First-principles data

Mo (Im3̄m), pair of substitutional copper (replacing molybdenum) and interstitial nitrogen atoms, 108-site cell, d_pair = 1.92 Å, 4 host neighbors in common, CN(N–Mo) = 5 by DFT (r2SCAN) => excess relaxation volume of the pair over the two separated defects combined -2.2 Å³, greatest distance moved by a host atom 0.30 Å, Cu Bader charge -0.20 e, d_min(Cu-Mo) 2.58 Å, displacement of Cu from the ideal lattice site 0.44 Å, N Bader charge -1.45 e
Ru (P6₃/mmc), pair of substitutional silicon (replacing ruthenium) and interstitial hydrogen atoms, 96-site supercell, pair separation 4.46 Å, 1 common host neighbor, H coordinated by 6 Ru by DFT (r2SCAN) => excess relaxation volume of the pair over the two separated defects combined -0.1 Å³, greatest distance moved by a host atom 0.05 Å, Si Bader charge 0.35 e, d_min(Si-Ru) 2.60 Å, displacement of Si from the ideal lattice site 0.01 Å, H Bader charge -0.20 e